{"compound": "titanium(IV) sulfide", "space_group": "C2/m", "observed": "TiS2 (P-3m1): band gap 0.2 eV (approximate, degenerate semiconductor)", "method": "r2SCAN+rVV10", "calculated band gap [eV]": 0.00}
{"compound": "HgTe3Zn2", "space_group": "Imm2", "method": "hybrid DFT (HSE06)", "calculated band gap [eV]": 1.38}
{"compound": "CoNi2Ta", "space_group": "I4/mmm", "system": "(112) surface plane", "method": "DFT (r2SCAN)", "surface energy [J/m2]": 2.52}
{"compound": "N2SrZr", "space_group": "R-3m", "system": "treated as non-magnetic", "method": "DFT (r2SCAN)", "volume [Å³/atom]": 14.6}
{"compound": "O32Sb2Sn23Sr7", "space_group": "P1", "system": "(2-10) surface plane", "method": "DFT (r2SCAN)", "surface energy [J/m2]": 0.41}
{"compound": "Bi3B5O12", "space_group": "Pnma", "system": "no spin", "method": "HSE06+D3", "calculated least direct gap [eV]": 5.00, "density [g/cm³]": 6.28}
{"compound": "Ga2Ir2Sn", "space_group": "Pcca", "system": "(010) surface plane", "method": "DFT (r2SCAN)", "surface energy [J/m2]": 1.48}
{"compound": "GeS3Sb", "space_group": "R-3", "system": "neutral Sb-site vacancy (VSb)", "method": "r2SCAN+rVV10", "change of the net moment by a vacancy [μB]": 0.00}
{"compound": "AgCu2TaTe2S2", "space_group": "P2", "method": "DD-r2SCANH with spin-orbit coupling", "excess of the least direct gap over the band gap by DD-r2SCANH [eV]": 0.53}
{"compound": "molybdenum mononitride", "space_group": "Pnma", "observed": "MoN (hexagonal): density 9.18 g/cm³ (theoretical (full) density)", "method": "DFT (r2SCAN)", "density [g/cm³]": 9.08, "cohesive energy [eV/atom]": 5.72, "states at Fermi level [per eV per atom]": 0.36}
{"compound": "Mg3Ni2Sn", "space_group": "Fd-3m", "method": "r2SCAN+rVV10", "density [g/cm³]": 5.09, "energy above competing phases [meV/atom]": -14, "cohesive energy [eV/atom]": 3.34, "states at Fermi level [per eV per atom]": 0.48}
{"compound": "InSiAsO6", "space_group": "P-31c", "system": "(10-12) surface", "method": "DFT (r2SCAN)", "surface energy [J/m2]": 1.27}
{"compound": "Pb2InTe2I", "space_group": "Immm", "method": "r2SCAN+rVV10", "calculated band gap [eV]": 0.35}
{"compound": "Mo3N4W", "space_group": "Cmc2_1", "system": "(021) surface plane", "method": "DFT (r2SCAN)", "surface energy [J/m2]": 2.36}
{"compound": "AcGaO3", "space_group": "Pm-3m", "method": "hybrid DFT (HSE06)", "calculated band gap [eV]": 4.94}
{"compound": "AgCaInTl", "space_group": "Pmma", "method": "DFT (r2SCAN)", "magnetic moment [μB/atom]": 0.00}